Calculated properties

| crystal | symmetry | system | method | average volume per atom [A^3/atom] |
|---|---|---|---|---|
| Ga4Cu2S6IBr | P1 | at 6 GPa | r2SCAN | 20 |
| Ag3Ga | P63/mmc | - | SevenNet-l3i5 (machine-learned potential) | 18 |
| Al4Ga4TeSe7 | P3m1 | biaxially strained by +0.75% in the (0001) plane | rev-vdW-DF2 | 26 |
| Ni2RhNb | P4/mmm | - | r2SCAN | 13 |
| InHg2LiS4 | Pmn21 | - | r2SCAN | 24 |
| TiCu2BaS4 | I222 | at 3 GPa | MACE-MPA-0 (machine-learned potential) | 22 |
| Hf2TiS5Se | Cm | - | HSE06+D3 | 22 |
| Ni8Zn | I4/mmm | - | MACE-MPA-0 (machine-learned potential) | 11 |